First-principles data

orthorhombic NbCoGe in Pnma by r2SCAN -> heat of formation -0.4 eV atom⁻¹
tetragonal Th2SnO5 in P4/nmm by r2SCAN -> heat of formation -3.5 eV atom⁻¹
orthorhombic AlGe2AsO8 in Cmmm by r2SCAN -> heat of formation -2.0 eV atom⁻¹
CaBe2Ge2-type LaNi2As2 by r2SCAN -> heat of formation -0.9 eV atom⁻¹
hexagonal HfTi2WC4 in P6_3/mmc by r2SCAN -> heat of formation -0.8 eV atom⁻¹
Ir2(SeO3)3 in P63/m by r2SCAN -> heat of formation -0.7 eV atom⁻¹
orthorhombic ZnIn2GeN4 in Pmn2_1 by r2SCAN -> heat of formation -0.2 eV atom⁻¹
trigonal K4Pd3S2 in P-3m1 by r2SCAN -> heat of formation -0.7 eV atom⁻¹
monoclinic InAl3N4 in Cm by r2SCAN -> heat of formation -1.2 eV atom⁻¹
orthorhombic KGa3O5 in Pna2_1 by r2SCAN -> heat of formation -2.0 eV atom⁻¹
PbSn32S7F48 in R3 by optB86b-vdW -> heat of formation -2.0 eV atom⁻¹
hexagonal RbNaY2O4 in P-6m2 by r2SCAN -> heat of formation -3.0 eV atom⁻¹
triclinic Fe2SnSe5 in P-1, spin polarisation off by r2SCAN+rVV10 -> heat of formation -0.3 eV atom⁻¹
tetragonal KMg4P3 in P4/mmm by r2SCAN -> heat of formation -0.8 eV atom⁻¹
cubic Pt6CuSi in Fm-3m by r2SCAN -> heat of formation -0.2 eV atom⁻¹
orthorhombic Cs2Ir2PtGe3 in Cmcm by PBEsol -> heat of formation -0.3 eV atom⁻¹
Ca2HfTiO6 in P21/m by r2SCAN -> heat of formation -3.5 eV atom⁻¹
tetragonal Cs8PdI6 in I4/mmm by r2SCAN+rVV10 -> heat of formation -1.4 eV atom⁻¹
cubic Ti17Ru25Rh6Ge16 in I-43m by r2SCAN -> heat of formation -0.7 eV atom⁻¹
triclinic SbCNS3F6 in P-1 by r2SCAN+rVV10 -> heat of formation -1.4 eV atom⁻¹
Ta14AuS2 in R-3 by r2SCAN -> heat of formation -0.3 eV atom⁻¹
calcite-type AlBO3 in R-3c by HSEsol -> heat of formation -2.9 eV atom⁻¹
trigonal Na4BeC12H4(BH4) in P3m1 by r2SCAN+rVV10 -> heat of formation -0.1 eV atom⁻¹
NiCo7Sn11Sb2Te11 in P-1 by r2SCAN -> heat of formation -0.1 eV atom⁻¹